Calculated properties

At the rev-vdW-DF2 level, the elementary step CHCHCHCCCHO* + O* → CCHCHCCCHO* + OH* on Rh(211) (remark: not checked against measurements) shows a surface reaction energy ΔE, each adsorbate in its own cell of -0.52 eV. According to rev-vdW-DF2, the reaction cyclo[CH2CH2CH2CH2CH]* → cyclo[CH2CH2CH2CHCH]* + H* on Al-terminated Al3Ti(110) (remark: not checked against measurements) has a surface reaction energy ΔE, each adsorbate in its own cell of 0.37 eV. According to RPBE//rev-vdW-DF2, the AlH(CH3)Cl* fragmentation step giving AlHCl* + CH3* on a NiAl(110) slab with an Al/Ni mixed termination (remark: this method puts whole depositions too far uphill) has a surface reaction energy ΔE, each adsorbate in its own cell of 0.73 eV. At the HSE06-D3(BJ)//r2SCAN+rVV10 level, the reaction Cl* + H* → HCl(g) (recombinative desorption) at neighbouring atoms of two dimers in one row (Si-Cl and Si-H) on otherwise bare Si(001)-2×1 with one Sn atom paired with the first atom in its dimer (2.36 nm² cell) (remark: not checked against measurements) shows a reaction energy to the separated products of 2.63 eV. According to r2SCAN+rVV10//rev-vdW-DF2, the bond scission of adsorbed SiH2Cl2 that gives SiH2Cl* and Cl* on molybdenum (110) (remark: not checked against measurements) has a surface reaction energy ΔE, each adsorbate in its own cell of -1.01 eV. According to optB88-vdW//rev-vdW-DF2, the Hf(NH)I2* fragmentation step giving HfI2* + NH* on a HfN(100) slab with an Hf/N mixed termination (remark: this method puts whole depositions too far uphill; the program warned about an electronic state) has a surface reaction energy ΔE, each adsorbate in its own cell of 1.53 eV. According to optB88-vdW//rev-vdW-DF2, H2* formation via H* + IrH* → H2* + Ir* on silicon-terminated IrSi(011) (axis convention b < a < c) (remark: this method puts whole depositions too far uphill) has a surface reaction energy ΔE, each adsorbate in its own cell of 0.73 eV. According to r2SCAN+rVV10, the reaction Al-N + HF → Al-F + H-N of one molecule with one Al-N bond in AlN in the amorphous state (lowest found in a search over such bonds) (remark: this method missed its lab check on reaction energies; a learned potential made the glass; the search is unsure in glasses with a metal; the attacked bond doesn't fully break) has an energy change on reaction, starting from the free gas and the gas-free glass (negative when favoured) of -2.73 eV. At the optB88-vdW//rev-vdW-DF2 level, the reaction SiOC(CH3)(CHC(CH3)(O))* → acac* + Si* on Si-terminated CoSi2(111) (acac: acetylacetonate) (remark: not checked against measurements) shows a surface reaction energy ΔE, each adsorbate in its own cell of 0.18 eV. At the r2SCAN+rVV10 level, the reaction [C5H13O2Si]* + Ru(chd)(CO)3 → [C5H13O2Si]Ru(chd)(CO)2* + CO (Ru(chd)(CO)3 = tricarbonyl(1,3-cyclohexadiene)ruthenium) at a full inhibitor layer of trimethoxy(propyl)silane (bound by Si(nPr)(OMe)3 + H* → SiC5H13O2* + CH4O; 2.8 per nm²) on OH-terminated amorphous SiO2 (4.1 OH nm⁻²) (1.45 nm² cell) (remark: not checked against measurements; one patch of a glass that a learned potential made; the slab has a lower form) shows a ΔEr for forming the adsorbed products from the non-interacting reactants of 1.11 eV and an overall reaction energy, separated reactants to separated products of 1.24 eV. At the r2SCAN on r2SCAN+rVV10 geometries level, the reaction B-C + HF → B-F + H-C of one molecule with one B-C bond in amorphous SiBCN with 8% H (modelled as Si28B24N54C8H10) (at one 1.78 Å bond picked as typical, with the attacked B bonded to 3 N and 1 C, and the leaving C to 3 B and 1 Si at angles of 81°, 94° and 122° to the bond) (remark: the same calculation in r2SCAN+rVV10 missed its lab check on reaction energies; the glass is a bond-switching model; this glass's gap and easiest reactions may be those of defects; the molecule splits at another bond first) shows an energy change on reaction, starting from the free gas and the gas-free glass (negative when favoured) of 0.02 eV. At the r2SCAN+rVV10//rev-vdW-DF2 level, the reaction C2H4* → CH2CH* + H* on Ir(111) (remark: not checked against measurements) shows a surface reaction energy ΔE, each adsorbate in its own cell of -0.25 eV. At the HSE06-D3(BJ)//r2SCAN+rVV10 with a ωB97M-V cluster correction level, the reaction GeCl2(g) → GeCl2* (addition to dangling bonds; the Ge atom bridges the two sites) at two bonded surface atoms (bare Ge and bare Ge) on otherwise H-terminated Si(110) (1.25 nm² cell) (remark: not checked against measurements) shows an energy change on going from the separated reactants to the product of -0.85 eV. At the RPBE//r2SCAN+rVV10 level, the reaction FC6H4NH2 → C6H5FN* + H* (by C-H scission) on bare W(110) slab (1.13 nm² cell) (remark: not checked against measurements) shows a ΔEr for forming the adsorbed products from the non-interacting reactants of -1.22 eV. At the HSE06-D3(BJ)//r2SCAN+rVV10 level, the reaction N (adatom) + Sb (top layer) → N (top layer) + Sb (adatom) (an adatom's exchange into the top layer) on clean Sb-terminated Si(001)-(2×1) (2.36 nm² cell) (remark: not checked against measurements) shows a reaction energy (negative = exothermic) of -2.20 eV. At the RPBE//rev-vdW-DF2 level, the reaction SiCl* + H* → HCl* + Si* on Si-terminated tetragonal MoSi2(112) precovered with 7.3 Si per nm² (1.24 nm² cell) (remark: not checked against measurements; the surface itself rearranges; the layer rearranges into a lower form than its reference; the search may have missed a lower arrangement of the layer) shows a surface reaction energy ΔE, each adsorbate in its own cell of 1.56 eV. At the r2SCAN+rVV10 level, the reaction [C2H5O]* + Hf(NMe2)4 → NMe2* + [C2H5O]Hf(NMe2)3 (Hf(NMe2)4 = tetrakis(dimethylamido)hafnium) at a full inhibitor layer of ethanol (bound by EtOH + OH* → C2H5O* + H2O; 5.9 per nm²) on OH-terminated amorphous HfO2 (6.7 OH nm⁻²) (1.19 nm² cell) (remark: not checked against measurements; one patch of a glass that a learned potential made) shows a ΔEr for forming the adsorbed products from the non-interacting reactants of -0.28 eV and an overall reaction energy, separated reactants to separated products of 0.43 eV. At the rev-vdW-DF2 level, the reaction CH2C(N)CHO* + O* → CH2C(N)CO* + OH* on Cu(111) (remark: not checked against measurements) shows a surface reaction energy ΔE, each adsorbate in its own cell of 0.32 eV. At the r2SCAN+rVV10//rev-vdW-DF2 level, the reaction Al(CH3CH(CH2)CH3)(Cp)* → Al(Cp)* + CH3CH(CH2)CH3* on Al-terminated RuAl(100) (remark: this method puts whole depositions too far uphill) shows a surface reaction energy ΔE, each adsorbate in its own cell of 0.68 eV. At the optB88-vdW//rev-vdW-DF2 level, the dissociation of SiN(C(CH3)(NCH3))(CH3)* into Me-amd* and Si* on the Ru(0001) surface (Me-amd: N,N'-dimethylacetamidinate) (remark: not checked against measurements) shows a surface reaction energy ΔE, each adsorbate in its own cell of -0.24 eV. According to r2SCAN+rVV10//rev-vdW-DF2, the reaction Ti(CH3C(CH3)O)* → Ti* + CH3C(CH3)O* on Al-terminated γ-TiAl(110) (remark: this method puts whole depositions too far uphill; the energy of spin polarization is rev-vdW-DF2's; the slab's lower magnetic state isn't used) has a surface reaction energy ΔE, each adsorbate in its own cell of 0.94 eV. At the rev-vdW-DF2 level, the Al(C2H5)F* fragmentation step giving AlF* + C2H5* on an IrAl(110) slab with an Al/Ir mixed termination (remark: this method puts whole depositions too far uphill) shows a surface reaction energy ΔE, each adsorbate in its own cell of -0.03 eV. According to RPBE//rev-vdW-DF2, the reaction BC* → B* + C* on Si-terminated MnP-type RhSi(011) (axes b < a < c) (remark: not checked against measurements) has a surface reaction energy ΔE, each adsorbate in its own cell of 1.01 eV. At the HSE06-D3(BJ)//r2SCAN+rVV10 level, the reaction Bi (adatom) + As (top layer) → Bi (top layer) + As (adatom) (an adatom's exchange into the top layer) on bare AlAs(110) surface (1.36 nm² cell) (remark: not checked against measurements) shows a reaction energy (negative = exothermic) of 0.94 eV.